rev-vdW-DF2 gives *IrCl₃ → *IrCl₂ + *Cl on Ir(111) predosed with silicon to 7.8 atoms nm⁻² (slab area 1.03 × 10⁻¹⁴ cm² per cell) (remark: this method missed its lab check on clean surfaces' barriers; the surface itself rearranges) an energy of the transition state relative to the gas-phase reactant of -4.85 eV.
HSE06 predicts that the (F_O + Ga_Zr) complex in monoclinic zirconia (P2₁/c, No. 14) (charge -1, spin 1/2, on the O site with 3 Zr at a mean 2.09 Å, about C1 symmetry, nucleus: O with 3 Zr at 2.10 to 2.20 Å and 1 Ga at 2.27 Å, 2.27 Å from the atom with the most spin) (remark: this charge is never the stable one; the sign means little, as η is near 1) has a quadrupole coupling eQVzz/h of ¹⁷O of 0.61 MHz and a field-gradient asymmetry η of 0.97.
rev-vdW-DF2 gives the step Ru(acac)2(CO)₂* → Ru(CH₃C(O)CHC(CH₂)O)(acac)(CO)₂* + H* on the (101̄5) face of ruthenium precovered by 10.6 B atoms per nm² (1.69 nm² cell, acac: acetylacetonate) (remark: the search may have missed a lower arrangement of the layer) a C-H distance in the transition state (breaking bond) of 1.50 Å, a magnitude of the transition state's imaginary frequency (rigid slab) of 962 cm-1, a net Bader charge on the adsorbate in the transition state of -0.45 e and a zero-point correction to the forward barrier of -0.16 eV.
PBEsol gives Ag diffusion along the coincidence interface of Cu(111) with Ti(0001) (matched at 4:3 surface cells, rotated by 30°, Ti strained by -0.6% and -0.6%) (remark: the same calculation in r2SCAN missed its lab check; an idealized interface; may depend on the cell's width) a segregation energy from its most stable site in bulk Cu (negative if bound) of -0.12 eV.
r2SCAN gives a Ga atom (bonded to 4 O; 3.53 Å from the defect) at interstitial H (charge -1; as H on metal; nearest metals Ga at 1.6 Å, Ga at 3.3 Å, Ga at 3.4 Å, Ga at 3.5 Å and Ga at 3.5 Å) in amorphous Ga-Zn oxide (Ga:Zn = 2:1) (remark: such values missed their lab check; a learned potential made the glass; usually not the lowest form at this charge) a quadrupole coupling C_Q of ⁷¹Ga of -14.7 MHz and a field-gradient asymmetry η of 0.89.
B3LYP-D4/C-PCM gives the first intermediate in the aqueous cleavage of the Si-N bond of Si(CH3)2(NH2)-NHSiH3 (a cluster model of SiCN) by HF with H3PO4 (3 further explicit waters, etchant at 1 mol/L, its parts already together, associative path; at this point: adduct) a Si-N distance (bond to the leaving group) of 1.766 Å, a Si-F distance (new bond) of 1.785 Å and an angle between the new bond and the bond to the leaving group of 90 degrees.
r2SCAN with semicore states predicts that an In atom (bonded to 6 O at 2.08 to 2.62 Å) in amorphous mixed oxide of indium, gallium and zinc in the atomic proportions 4:1:1 (undefected host, quenched structure no. 7) (remark: such values missed their lab check, which had only other elements; a learned potential made the glass) has a quadrupole coupling C_Q of ¹¹⁵In of -276 MHz.
HSE06 ΔSCF on r2SCAN+rVV10 geometries gives a C atom (bonded to 3 F and C) of intact adsorbed CF3COOH on p(2×2) asymmetric-dimer reconstruction of clean Ge(100) (adsorption density 0.78 nm⁻²) (remark: not checked against measurements; less sure, as electrons probably drifted into a level that the hole pulls down) a core-level C 1s binding-energy shift (relative to C bonded to 3 F and C in gaseous CF3COOH) of -2.98 eV.
RPBE predicts that the (O_S + Ti_Mo) complex in 2H-molybdenum disulfide (P6₃/mmc, No. 194) (2H polytype, at the measured lattice, charge -2, Cs symmetry, local vibrational mode: the 3rd highest of 3, mostly of atoms other than the defect's O, in a phonon gap) (remark: its lab check passed, but had no case like this) has a harmonic wavenumber of 254 cm-1.
r2SCAN gives an In atom (bonded to 5 O; 3.87 Å from the defect) at an O vacancy with one H 2.8 Å away (charge -1; as H on metal; the missing O was bonded to 3 In and 1 Ga; the metals nearest to the vacant site are Ga at 1.4 Å, In at 2.0 Å, In at 2.5 Å, In at 3.6 Å and Ga at 3.9 Å) in amorphous mixed oxide of indium, gallium and zinc in the atomic proportions 3:1:1 (remark: such values missed their lab check, which had only other elements; a learned potential made the glass; metals trap two of the electrons, and in HSE06 such forms are almost never as stable as charge +1) a quadrupole coupling C_Q of ¹¹⁵In of 329 MHz and a field-gradient asymmetry η of 0.51.
r2SCAN predicts that B migration by the interstitial mechanism in V2AlC (P63/mmc) (remark: not checked against measurements) has a migration barrier for diffusion within the (001) plane (without zero-point energy) of 0.79 eV and a migration barrier for diffusion within the (001) plane (with zero-point energy) of 0.78 eV.
HISS predicts that oxygen vacancy near the interface of (11̄00)-oriented GaN with SiO₂ (5.4 Å deep in the a-SiO₂ layer measured from interface 1, bonded to 2 Si) (remark: one site in one model; the same calculation in HSE06 missed its lab check) has a transition level above valence band of GaN (+2/0) of 1.29 eV.
PBEsol on HSE06 geometries predicts that N on O's site next to Zn on Al's site in α-Al2O3 (R-3c) (charge 0, spin 1, about C1 symmetry, nucleus: Al with 5 O at 1.84 to 1.97 Å and 1 N at 1.90 Å, 1.9 Å from the atom with the most spin) has a quadrupole coupling eQVzz/h of ²⁷Al of -5.26 MHz and a net spin on the atom (in its Voronoi cell) of -0.002 electrons.
r2SCAN predicts that a Zn atom (bonded to 4 O; 3.33 Å from the defect) at an O vacancy holding one H (charge +1; as H on metal; the missing O was bonded to 1 In, 1 Ga and 1 Zn; nearest metals Ga at 1.7 Å, In at 2.3 Å, Zn at 2.4 Å, In at 3.3 Å and Zn at 3.3 Å) in amorphous In-Ga-Zn oxide (In:Ga:Zn = 2:1:2) (remark: such values missed their lab check; a learned potential made the glass; the sign means little, as η is near 1) has a quadrupole coupling C_Q of ⁶⁷Zn of 10.6 MHz and a field-gradient asymmetry η of 0.96.
HSE06 (partly with r2SCAN force constants) + T-matrix and Boltzmann transport gives the P_O defect in alpha-gallium oxide (orientationally averaged, 1×10²⁰ cm⁻³ defects in the +5 charge state, P displaced on relaxation into an interstitial–vacancy-like pair, without phonon–carrier scattering) (remark: the same calculation in r2SCAN missed its lab check on dopants that give free carriers; the defect's scattering is probably a little low) a lattice thermal conductivity at 300 K (with only the defect's force-constant change) of 9.29 W/(m K).
PBEsol gives diffusion of zinc in bulk copper (remark: the same calculation in r2SCAN missed its lab check) an energy of the substitutional Zn above the most stable state of Zn there of 0.00 eV and an energy of the pair of substitutional Zn and a vacancy on Cu sites above the most stable state of Zn there of 1.19 eV.